{"compound": "Ag3AsO3", "space_group": "R3c", "method": "DFT (PBEsol)", "remark": "without LO-TO splitting", "highest zone-center phonon frequency [cm⁻¹]": 667}
{"compound": "As2Cd2Sr", "space_group": "P-3m1", "system": "uniaxial [0001] strain of -0.8%", "method": "DFT (PBEsol)", "remark": "without LO-TO splitting", "highest zone-center phonon frequency [cm⁻¹]": 170}
{"compound": "AlLa2MnO6", "space_group": "P4/mmm", "method": "MACE-MPA-0 (machine-learned potential)", "remark": "without LO-TO splitting", "highest zone-center phonon frequency [cm⁻¹]": 596}
{"compound": "Hf3O8Zr", "space_group": "I-42m", "system": "ε_biax = +2% in the (001) plane, all other strains zero", "method": "DFT (r2SCAN)", "remark": "without LO-TO splitting", "highest zone-center phonon frequency [cm⁻¹]": 684}
{"compound": "TiCoPtAl", "space_group": "F-43m", "method": "EAM (force field)", "remark": "without LO-TO splitting", "highest zone-center phonon frequency [cm⁻¹]": 241}
{"compound": "F6GeTe", "space_group": "R-3", "method": "DFT (PBEsol)", "remark": "without LO-TO splitting", "highest zone-center phonon frequency [cm⁻¹]": 485}
{"compound": "NaRb2S9Ta3", "space_group": "P-3m1", "method": "SevenNet-0 (machine-learned potential)", "remark": "without LO-TO splitting", "highest zone-center phonon frequency [cm⁻¹]": 375}
{"compound": "Ni5Si2", "space_group": "C2/c", "method": "MACE-MPA-0 (machine-learned potential)", "remark": "without LO-TO splitting", "highest zone-center phonon frequency [cm⁻¹]": 373}
{"compound": "SSeTi", "system": "two-dimensional structure, in-plane uniaxial ε = +2%, ⊥ shortest lattice translation", "method": "GFN1-xTB (tight binding)", "remark": "without LO-TO splitting", "highest zone-center phonon frequency [cm⁻¹]": 302}
{"compound": "CdGa2S2Se2", "space_group": "P1", "method": "DFT (PBEsol)", "remark": "without LO-TO splitting", "highest zone-center phonon frequency [cm⁻¹]": 341}
{"compound": "BaCo4O7", "space_group": "P63/m", "method": "SevenNet-0 (machine-learned potential)", "remark": "not the ground state; without LO-TO splitting", "highest zone-center phonon frequency [cm⁻¹]": 452}
{"compound": "GeRh4TiZn2", "space_group": "P4/mmm", "method": "PET-MAD-S 1.6 (machine-learned potential)", "remark": "without LO-TO splitting", "highest zone-center phonon frequency [cm⁻¹]": 282}
{"compound": "Mo4S6SeTe", "space_group": "Pm", "method": "GFN1-xTB (tight binding)", "remark": "doubtful: it relaxed to a cell whose proportions differ from the given one's by over 8%; without LO-TO splitting", "highest zone-center phonon frequency [cm⁻¹]": 393}
{"compound": "C6H4S4", "space_group": "P21/c", "system": "pressurized to 3 GPa", "method": "r2SCAN+D3(BJ)", "remark": "without LO-TO splitting", "highest zone-center phonon frequency [cm⁻¹]": 3248}
{"compound": "BiHf", "space_group": "P213", "method": "hybrid DFT (HSE06)", "remark": "without LO-TO splitting", "highest zone-center phonon frequency [cm⁻¹]": 158}
{"compound": "RbNaAg2Se2", "space_group": "C2/m", "method": "PET-OMat-S (machine-learned potential)", "remark": "without LO-TO splitting", "highest zone-center phonon frequency [cm⁻¹]": 267}
{"compound": "Hg3S4Sn", "space_group": "Pm-3m", "method": "PET-MAD-S 1.6 (machine-learned potential)", "remark": "without LO-TO splitting", "highest zone-center phonon frequency [cm⁻¹]": 239}
{"compound": "CdPPbSb", "space_group": "I212121", "method": "PET-OMat-S (machine-learned potential)", "remark": "without LO-TO splitting", "highest zone-center phonon frequency [cm⁻¹]": 254}
{"compound": "caesium diuranate", "space_group": "C2/m", "system": "ε_biax = +2.25% in the (001) plane, all other strains zero", "method": "DFT (PBEsol)", "remark": "without LO-TO splitting", "highest zone-center phonon frequency [cm⁻¹]": 766}
{"compound": "Mg4Se5Zn", "space_group": "R3m", "method": "DFT (PBEsol)", "remark": "without LO-TO splitting", "highest zone-center phonon frequency [cm⁻¹]": 329}
{"compound": "MgMn7S4Se4", "space_group": "P3m1", "method": "PET-OMat-S (machine-learned potential)", "remark": "not the ground state; without LO-TO splitting", "highest zone-center phonon frequency [cm⁻¹]": 314}
{"compound": "CsSnPBr6", "space_group": "P312", "method": "DFT (PBEsol)", "remark": "without LO-TO splitting", "highest zone-center phonon frequency [cm⁻¹]": 246}
{"compound": "BrC5F3OS", "space_group": "P21/c", "method": "rVV10", "remark": "doubtful: it relaxed to a cell whose proportions differ from the given one's by over 8%; without LO-TO splitting", "highest zone-center phonon frequency [cm⁻¹]": 1742}
{"compound": "Ba2FeO6Pb", "space_group": "P4/mmm", "method": "MACE-MPA-0 (machine-learned potential)", "remark": "without LO-TO splitting", "highest zone-center phonon frequency [cm⁻¹]": 638}